crystal  space group  system  method  remark  engineering strain at the peak of the tensile stress–strain curve [%]
cubic NbN  Fm-3m  under uniaxial tension along [211], all other stress components relaxed  DFT-PBEsol  not checked against measurements; in r2SCAN the structure is unstable, or nearly so, even before it's strained; earlier instabilities weren't tested  25